Relaxed structures from a DFT study of interstitial Co at the perfect screw dislocation in Si (Fd-3m)

They can include metastable forms and reference structures, such as a clean host or a free molecule. Learned potentials proposed many of the starting structures, and made any amorphous part.

The defect in the dipole's cell (CoSi576, charge +1, net moment 1.5 μB), relaxed in r2SCAN:
577
Lattice="20.3435 -18.8596 1.9249 19.8426 18.8596 -1.9245 0 0 15.3992" pbc="T T T"
Si 28.891 9.812 -0.958
Si 13.286 8.962 -0.687
Si 26.657 9.069 -0.74
Si 13.278 6.606 -0.624
Si 24.411 13.011 -0.577
Si 17.762 5.876 -0.463
Si 24.44 5.922 -0.54
Si 19.979 6.684 -0.453
Si 19.973 9.041 -0.495
Si 15.505 9.769 -0.549
Si 22.194 9.847 -0.539
Si 15.507 12.127 -0.514
Si 22.189 12.206 -0.485
Si 17.724 12.933 -0.442
Si 17.787 3.521 -0.323
Si 17.707 15.289 -0.304
Si 19.915 16.106 -0.288
Si 13.566 -0.454 0.047
Si 15.731 0.362 -0.031
Si 39.062 0.387 0.009
Si 19.85 18.458 -0.042
Si 5.594 0.441 0.081
Si 28.778 0.539 0.33
Si 24.647 -3.506 0.395
Si 13.5 -2.813 0.359
Si 5.484 2.786 0.36
Si 34.527 3.473 0.392
Si 32.31 2.652 0.518
Si 11.316 -3.703 0.643
Si 26.871 -2.711 0.561
Si 7.715 3.508 0.61
Si 11.306 -6.023 0.718
Si 7.709 5.882 0.707
Si 30.015 6.669 0.844
Si 29.15 -9.053 0.933
Si 29.159 -6.696 0.865
Si 30.022 9.028 0.919
Si 9.054 -6.688 1.042
Si 9.93 9.004 0.981
Si 9.926 6.643 1.057
Si 31.37 -5.914 1.194
Si 27.75 3.685 1.236
Si 27.762 6.005 1.164
Si 12.164 9.753 1.197
Si 25.546 9.851 1.231
Si 31.367 -3.541 1.292
Si 12.201 2.675 1.349
Si 14.409 5.84 1.345
Si 25.544 12.215 1.297
Si 6.761 -2.664 1.378
Si 16.63 6.643 1.439
Si 23.323 6.707 1.396
Si 16.626 9 1.39
Si 23.318 9.066 1.367
Si 18.846 9.806 1.431
Si 14.384 12.908 1.401
Si 4.543 -3.485 1.5
Si 33.594 -2.805 1.545
Si 25.567 2.789 1.519
Si 14.421 3.482 1.492
Si 21.102 5.906 1.476
Si 18.84 12.163 1.477
Si 21.056 12.97 1.463
Si 10.282 -0.551 1.603
Si 18.912 2.736 1.634
Si 21.122 3.549 1.61
Si 21.029 15.324 1.609
Si 33.502 -0.459 1.832
Si 25.5 0.428 1.836
Si 23.334 -0.382 1.915
Si 2.196 0.418 1.907
Si 12.401 0.352 1.882
Si 18.98 0.385 1.902
Si 35.717 0.36 1.92
Si 16.776 -0.432 1.952
Si 6.673 -0.339 2.029
Si 19.157 -16.12 2.182
Si 21.368 -15.305 2.203
Si 21.277 -3.539 2.206
Si 16.827 -2.785 2.183
Si 21.348 -12.949 2.335
Si 19.089 -6.7 2.339
Si 21.307 -5.894 2.35
Si 14.616 -3.59 2.288
Si 23.487 -2.724 2.253
Si 35.66 2.705 2.267
Si 4.36 3.575 2.286
Si 16.882 -12.219 2.375
Si 23.566 -12.147 2.41
Si 16.876 -9.861 2.425
Si 23.566 -9.789 2.442
Si 19.097 -9.057 2.383
Si 14.631 -5.945 2.42
Si 14.66 -13.024 2.466
Si 25.793 -6.628 2.517
Si 10.152 -2.774 2.511
Si 12.414 -9.092 2.622
Si 25.786 -8.984 2.582
Si 12.416 -6.743 2.63
Si 28.044 -3.5 2.598
Si 31.155 3.485 2.557
Si 28.03 -5.868 2.715
Si 8.81 2.866 2.657
Si 31.153 5.85 2.695
Si 28.795 0.569 2.831
Si 8.707 0.56 2.933
Si 28.894 9.83 2.898
Si 7.935 -5.867 3.033
Si 11.059 5.842 3.047
Si 32.515 -6.756 3.116
Si 28.905 2.877 3.079
Si 26.658 6.727 3.144
Si 26.661 9.081 3.137
Si 7.945 -3.498 3.154
Si 30.255 -2.78 3.228
Si 11.059 3.477 3.186
Si 13.284 6.626 3.231
Si 13.282 8.986 3.167
Si 24.438 5.935 3.318
Si 15.505 9.776 3.301
Si 22.191 9.841 3.306
Si 15.502 12.133 3.335
Si 24.409 13 3.261
Si 24.451 3.579 3.44
Si 17.755 5.869 3.384
Si 19.974 6.678 3.392
Si 19.97 9.035 3.352
Si 22.187 12.198 3.36
Si 17.718 12.94 3.41
Si 34.715 -3.596 3.462
Si 3.394 -2.717 3.483
Si 15.561 2.697 3.472
Si 17.776 3.512 3.522
Si 17.692 15.296 3.549
Si 36.926 -2.786 3.559
Si 22.241 2.771 3.554
Si 19.903 16.108 3.567
Si 26.762 -0.338 3.718
Si 3.238 -0.376 3.824
Si 36.884 -0.433 3.795
Si 15.601 0.354 3.829
Si 22.284 0.421 3.824
Si 39.086 0.385 3.84
Si 19.829 18.459 3.838
Si 13.377 -0.46 3.93
Si 20.096 -0.401 3.853
Si 5.404 0.437 3.901
Si 32.51 0.357 3.861
Si 22.493 -16.092 4.103
Si 18.033 -15.344 4.141
Si 17.945 -3.569 4.122
Si 20.152 -2.753 4.097
Si 30.392 -0.555 4.118
Si 24.635 -3.486 4.238
Si 13.489 -2.804 4.208
Si 5.47 2.796 4.212
Si 18.009 -12.986 4.279
Si 24.687 -12.93 4.338
Si 20.228 -12.179 4.269
Si 20.222 -9.821 4.31
Si 15.755 -6.726 4.333
Si 22.439 -6.656 4.299
Si 17.973 -5.924 4.258
Si 34.523 3.488 4.251
Si 13.54 -12.241 4.436
Si 15.758 -9.083 4.366
Si 22.444 -9.016 4.353
Si 24.661 -5.849 4.397
Si 26.853 -2.664 4.367
Si 32.303 2.682 4.388
Si 26.909 -12.15 4.51
Si 13.539 -9.888 4.502
Si 26.911 -9.796 4.523
Si 11.257 -3.527 4.458
Si 7.655 3.684 4.497
Si 11.267 -5.901 4.554
Si 7.668 6.003 4.572
Si 29.149 -6.689 4.702
Si 30.021 6.658 4.685
Si 29.14 -9.048 4.773
Si 9.932 9.019 4.824
Si 30.021 9.02 4.763
Si 9.051 -6.667 4.9
Si 9.921 6.662 4.899
Si 31.401 -6.027 5.024
Si 27.798 5.907 5.022
Si 31.408 -3.707 5.103
Si 27.8 3.541 5.103
Si 12.162 9.763 5.068
Si 25.531 9.876 5.083
Si 6.773 -2.696 5.198
Si 12.212 2.645 5.228
Si 14.409 5.829 5.195
Si 23.311 6.719 5.243
Si 16.628 8.998 5.239
Si 23.311 9.074 5.217
Si 25.531 12.229 5.152
Si 4.551 -3.502 5.338
Si 14.431 3.466 5.347
Si 21.095 5.911 5.325
Si 16.63 6.638 5.289
Si 18.849 9.805 5.279
Si 18.844 12.163 5.322
Si 14.384 12.909 5.256
Si 21.064 12.972 5.311
Si 33.593 -2.815 5.389
Si 25.575 2.798 5.366
Si 8.688 0.531 5.454
Si 18.903 2.738 5.479
Si 21.113 3.555 5.455
Si 21.04 15.329 5.452
Si 33.664 -0.455 5.7
Si 6.569 -0.372 5.733
Si 18.965 0.386 5.727
Si 25.674 0.453 5.653
Si 16.776 -0.434 5.756
Si 23.452 -0.365 5.752
Si 2.193 0.415 5.81
Si 35.828 0.36 5.773
Si 12.298 0.321 5.878
Si 19.166 -16.124 6.029
Si 16.825 -2.785 6.027
Si 21.376 -15.313 6.05
Si 14.614 -3.593 6.135
Si 21.274 -3.528 6.053
Si 23.481 -2.709 6.095
Si 35.674 2.701 6.11
Si 4.355 3.574 6.143
Si 21.353 -12.956 6.184
Si 16.884 -12.211 6.227
Si 19.1 -9.05 6.236
Si 19.093 -6.693 6.193
Si 21.312 -5.885 6.202
Si 14.663 -13.014 6.325
Si 23.572 -12.154 6.26
Si 16.879 -9.853 6.278
Si 23.566 -9.797 6.291
Si 14.632 -5.948 6.262
Si 12.409 -9.088 6.445
Si 25.792 -9.015 6.425
Si 12.409 -6.731 6.432
Si 25.786 -6.653 6.359
Si 27.997 -3.501 6.41
Si 8.819 2.754 6.364
Si 31.131 3.49 6.425
Si 10.163 -2.884 6.504
Si 28.009 -5.869 6.554
Si 30.371 -0.586 6.617
Si 31.14 5.857 6.551
Si 28.892 9.816 6.743
Si 10.264 -0.578 6.782
Si 7.918 -5.862 6.893
Si 30.241 -2.886 6.938
Si 11.042 5.842 6.888
Si 32.512 -6.745 7
Si 7.915 -3.497 7.033
Si 28.913 2.792 7.03
Si 11.028 3.475 7.007
Si 26.652 6.735 6.952
Si 13.286 8.963 7.013
Si 26.656 9.082 6.963
Si 13.278 6.607 7.077
Si 15.505 9.77 7.149
Si 24.412 13.01 7.124
Si 17.762 5.877 7.238
Si 24.433 5.946 7.155
Si 19.98 6.684 7.246
Si 19.973 9.041 7.205
Si 22.195 9.846 7.161
Si 15.506 12.128 7.183
Si 22.189 12.205 7.215
Si 34.703 -3.597 7.314
Si 3.414 -2.719 7.324
Si 15.579 2.705 7.332
Si 24.438 3.596 7.274
Si 17.723 12.933 7.257
Si 36.913 -2.784 7.42
Si 22.233 2.775 7.394
Si 17.788 3.522 7.378
Si 17.701 15.289 7.391
Si 19.911 16.105 7.409
Si 32.387 0.317 7.565
Si 22.282 0.422 7.63
Si 13.568 -0.453 7.748
Si 3.371 -0.376 7.682
Si 20.078 -0.399 7.682
Si 26.662 -0.352 7.691
Si 36.861 -0.435 7.695
Si 15.732 0.363 7.671
Si 39.052 0.385 7.716
Si 19.848 18.458 7.659
Si 5.595 0.441 7.781
Si 28.792 0.568 7.875
Si 22.487 -16.09 7.965
Si 18.04 -15.339 7.986
Si 17.945 -3.561 7.974
Si 20.157 -2.749 7.951
Si 18.014 -12.984 8.127
Si 20.231 -12.178 8.116
Si 22.439 -6.66 8.15
Si 17.969 -5.919 8.109
Si 24.605 -3.499 8.069
Si 13.502 -2.812 8.06
Si 5.485 2.786 8.06
Si 34.519 3.468 8.089
Si 24.688 -12.929 8.198
Si 20.224 -9.822 8.159
Si 15.754 -9.08 8.217
Si 22.444 -9.018 8.201
Si 15.749 -6.722 8.185
Si 24.66 -5.857 8.242
Si 26.805 -2.685 8.207
Si 32.299 2.644 8.208
Si 13.529 -12.226 8.288
Si 13.527 -9.862 8.35
Si 11.318 -3.702 8.344
Si 7.716 3.51 8.31
Si 26.903 -12.13 8.408
Si 26.908 -9.779 8.399
Si 11.307 -6.021 8.419
Si 7.71 5.885 8.406
Si 29.152 -6.683 8.536
Si 30.019 6.671 8.544
Si 29.145 -9.044 8.622
Si 30.024 9.03 8.62
Si 9.055 -6.684 8.743
Si 9.929 9.013 8.674
Si 9.925 6.649 8.753
Si 31.37 -5.932 8.878
Si 27.754 3.691 8.922
Si 27.766 6.011 8.861
Si 12.163 9.758 8.897
Si 25.546 9.851 8.937
Si 31.341 -3.569 8.966
Si 12.201 2.676 9.05
Si 14.409 5.842 9.046
Si 25.545 12.216 9
Si 6.763 -2.664 9.078
Si 16.631 6.644 9.139
Si 23.322 6.711 9.1
Si 16.626 9.001 9.09
Si 23.318 9.069 9.07
Si 18.846 9.806 9.131
Si 14.384 12.91 9.098
Si 4.544 -3.486 9.2
Si 33.57 -2.816 9.242
Si 25.555 2.839 9.198
Si 14.422 3.484 9.192
Si 21.103 5.908 9.178
Si 18.839 12.162 9.176
Si 21.056 12.969 9.163
Si 10.282 -0.55 9.303
Si 18.913 2.737 9.335
Si 21.124 3.551 9.31
Si 21.028 15.323 9.306
Si 33.443 -0.472 9.523
Si 25.498 0.498 9.507
Si 23.343 -0.362 9.608
Si 2.195 0.418 9.607
Si 12.402 0.352 9.583
Si 18.985 0.387 9.602
Si 35.674 0.352 9.621
Si 16.779 -0.431 9.653
Si 6.674 -0.339 9.728
Si 19.155 -16.122 9.884
Si 21.366 -15.305 9.904
Si 21.289 -3.529 9.911
Si 16.831 -2.784 9.886
Si 21.348 -12.949 10.035
Si 19.094 -6.696 10.04
Si 14.619 -3.589 9.99
Si 23.501 -2.704 9.953
Si 35.647 2.699 9.967
Si 4.36 3.576 9.986
Si 16.881 -12.22 10.074
Si 23.566 -12.145 10.111
Si 16.877 -9.86 10.126
Si 23.568 -9.785 10.142
Si 19.099 -9.054 10.084
Si 14.632 -5.944 10.121
Si 21.314 -5.886 10.052
Si 14.657 -13.027 10.164
Si 25.798 -6.619 10.214
Si 27.941 -3.534 10.216
Si 10.153 -2.774 10.211
Si 12.416 -9.09 10.323
Si 25.788 -8.978 10.281
Si 12.417 -6.742 10.33
Si 28.888 0.581 10.341
Si 31.151 3.475 10.254
Si 28.049 -5.876 10.409
Si 8.811 2.868 10.356
Si 31.151 5.842 10.395
Si 8.708 0.562 10.632
Si 28.894 9.827 10.599
Si 7.935 -5.867 10.735
Si 11.059 5.847 10.745
Si 32.513 -6.75 10.816
Si 28.893 2.856 10.767
Si 26.663 9.072 10.84
Si 7.945 -3.498 10.854
Si 30.328 -2.817 10.942
Si 11.059 3.481 10.884
Si 13.283 6.631 10.932
Si 26.664 6.713 10.85
Si 13.28 8.993 10.869
Co 28.529 -1.507 11.037
Si 24.439 5.937 11.023
Si 15.505 9.779 11
Si 22.191 9.839 11.01
Si 15.5 12.136 11.035
Si 24.408 13 10.963
Si 24.454 3.582 11.145
Si 17.756 5.869 11.085
Si 19.975 6.678 11.094
Si 19.97 9.035 11.053
Si 22.187 12.197 11.062
Si 17.718 12.94 11.108
Si 34.712 -3.594 11.157
Si 3.394 -2.717 11.181
Si 15.562 2.697 11.172
Si 17.777 3.512 11.223
Si 17.694 15.297 11.244
Si 36.924 -2.786 11.254
Si 22.243 2.773 11.255
Si 19.904 16.109 11.264
Si 26.711 -0.277 11.386
Si 3.24 -0.377 11.522
Si 36.867 -0.432 11.488
Si 15.602 0.355 11.529
Si 22.292 0.423 11.526
Si 39.075 0.384 11.536
Si 19.83 18.459 11.531
Si 13.377 -0.46 11.63
Si 20.103 -0.399 11.554
Si 32.446 0.325 11.572
Si 5.405 0.437 11.599
Si 22.494 -16.092 11.803
Si 18.024 -15.348 11.84
Si 17.953 -3.568 11.825
Si 20.163 -2.752 11.804
Si 24.673 -3.458 11.935
Si 13.488 -2.804 11.909
Si 5.471 2.796 11.911
Si 18.005 -12.989 11.979
Si 24.689 -12.928 12.037
Si 20.227 -12.179 11.969
Si 20.225 -9.818 12.01
Si 15.756 -6.727 12.033
Si 22.452 -6.647 11.999
Si 17.975 -5.924 11.958
Si 30.321 -0.518 11.987
Si 34.508 3.478 11.951
Si 13.538 -12.246 12.135
Si 15.757 -9.085 12.066
Si 22.449 -9.01 12.053
Si 24.679 -5.831 12.098
Si 32.285 2.664 12.092
Si 26.911 -12.146 12.209
Si 13.539 -9.891 12.201
Si 26.914 -9.789 12.222
Si 11.256 -3.527 12.158
Si 26.915 -2.721 12.158
Si 7.656 3.686 12.196
Si 11.266 -5.902 12.255
Si 7.67 6.005 12.271
Si 29.163 -6.68 12.41
Si 30.019 6.644 12.386
Si 29.146 -9.041 12.469
Si 9.933 9.024 12.526
Si 30.018 9.009 12.463
Si 9.05 -6.669 12.601
Si 9.922 6.666 12.597
Si 31.413 -6.01 12.729
Si 27.805 5.867 12.723
Si 31.45 -3.684 12.832
Si 27.808 3.485 12.824
Si 12.162 9.772 12.771
Si 25.532 9.872 12.783
Si 6.771 -2.696 12.898
Si 12.211 2.647 12.927
Si 14.408 5.83 12.893
Si 16.627 8.999 12.938
Si 23.312 9.069 12.92
Si 25.53 12.226 12.852
Si 4.55 -3.502 13.037
Si 14.43 3.467 13.045
Si 21.096 5.909 13.027
Si 16.629 6.639 12.988
Si 23.314 6.711 12.951
Si 18.848 9.806 12.979
Si 18.843 12.164 13.022
Si 14.388 12.911 12.959
Si 21.063 12.973 13.011
Si 33.627 -2.809 13.103
Si 25.574 2.77 13.066
Si 8.688 0.532 13.152
Si 18.905 2.738 13.18
Si 21.115 3.554 13.158
Si 21.039 15.33 13.151
Si 6.569 -0.372 13.432
Si 33.653 -0.45 13.402
Si 18.967 0.385 13.427
Si 25.676 0.415 13.372
Si 16.778 -0.435 13.455
Si 23.447 -0.375 13.462
Si 2.194 0.416 13.505
Si 35.821 0.362 13.471
Si 12.297 0.322 13.576
Si 19.162 -16.125 13.727
Si 21.374 -15.314 13.748
Si 16.823 -2.786 13.725
Si 14.613 -3.595 13.834
Si 21.295 -3.53 13.758
Si 23.512 -2.716 13.809
Si 35.672 2.703 13.808
Si 4.356 3.574 13.841
Si 21.353 -12.957 13.882
Si 16.879 -12.216 13.927
Si 19.099 -9.052 13.935
Si 19.096 -6.694 13.891
Si 21.316 -5.886 13.901
Si 14.657 -13.022 14.025
Si 23.572 -12.155 13.959
Si 16.877 -9.857 13.977
Si 23.567 -9.798 13.991
Si 14.63 -5.951 13.961
Si 12.406 -9.094 14.144
Si 25.793 -9.017 14.126
Si 12.407 -6.735 14.132
Si 25.792 -6.655 14.063
Si 8.819 2.754 14.063
Si 31.122 3.473 14.136
Si 28.032 -3.561 14.163
Si 10.161 -2.884 14.203
Si 28.026 -5.909 14.283
Si 31.135 5.844 14.254
Si 10.263 -0.578 14.481
Si 30.379 -0.565 14.458
Si 7.917 -5.863 14.592
Si 11.041 5.843 14.587
Si 26.655 6.718 14.648
Si 32.511 -6.733 14.711
Si 7.913 -3.497 14.733
Si 30.265 -2.886 14.662
Si 11.027 3.475 14.705
Si 28.915 2.747 14.776
Si 34.727 -3.595 15.023
Si 3.413 -2.718 15.023
Si 15.578 2.704 15.03
Si 24.45 3.564 14.988
Si 36.931 -2.783 15.121
Si 22.235 2.767 15.097
Si 32.418 0.325 15.302
Si 22.279 0.414 15.337
Si 3.369 -0.375 15.38
Si 20.075 -0.403 15.382
Si 26.676 -0.391 15.409
Si 36.874 -0.433 15.384
Si 20.156 -2.753 15.647
Si 22.487 -16.09 15.663
Si 18.039 -15.339 15.684
Si 17.944 -3.565 15.67
Si 18.013 -12.984 15.825
Si 20.231 -12.179 15.814
Si 22.44 -6.662 15.849
Si 17.967 -5.922 15.806
Si 24.689 -12.93 15.897
Si 20.224 -9.823 15.857
Si 15.751 -9.084 15.916
Si 22.445 -9.02 15.9
Si 15.747 -6.725 15.883
Si 24.662 -5.864 15.946
Si 13.524 -12.234 15.988
Si 13.523 -9.869 16.049
Si 26.904 -12.131 16.108
Si 26.91 -9.781 16.101
